compound, system, theory, remark, log10 of the reaction probability per collision (250 °C)
"TiN (100), bare", "reaction [C4H9S]* + MoO2(acac)2 → acac* + [C4H9S]MoO2(acac) (MoO2(acac)2 = bis(acetylacetonato)dioxomolybdenum) at a full inhibitor layer of butanethiol (bound by BuSH → C4H9S* + ½ H2; 5.6 per nm²), less one molecule per cell,, 10 Pa gas pressure, 1.78 nm² cell", transition-state theory on optB88-vdW//r²SCAN+rVV10, "not checked against measurements; a higher saddle may lie on the way; a structure isn't fully relaxed; from a constrained structure, not a true saddle; the reference layer relaxed to a lower form; with estimated vibrations", -32.3
amorphous SiO2 surface bearing 4.1 OH groups per nm², "reaction O-H* + Ni(dmap)2 → O-Ni(dmap)* + Hdmap (Ni(dmap)2 = bis(1-dimethylamino-2-propoxo)nickel) at a full inhibitor layer of (dimethylamino)trimethylsilane (bound by SiMe3(NMe2) + H* → SiC3H9* + C2H7N; 2.8 per nm²), less one molecule per cell,, 10 Pa gas pressure, 1.45 nm² cell", transition-state theory on r²SCAN+rVV10, not checked against measurements; no saddle was found; one patch of a glass that a learned potential made; the products lie above the transition state; the slab has a lower form; with estimated vibrations, -5.5